{"compound": "the gas-phase ligand exchange Ti(CH3)Cl3 + Zn(C2H5)2 → Ti(C2H5)(CH3)Cl2 + Zn(C2H5)Cl", "method": "ωB97X-D3(BJ)", "bond length r(Ti–Cl) (reactant 1, reacting bond) [angstrom]": 2.17, "Ti–Cl Mayer bond order in the first reactant (reacting bond)": 1.15, "Hirshfeld charge q_Ti in reactant 1 [e]": 0.45, "R_Zn–C (reacting bond in reactant 2) [angstrom]": 1.96, "Mayer bond order of the second reactant's reacting zinc–carbon bond": 0.97, "Hirshfeld charge of the zinc atom in the second reactant [e]": 0.48}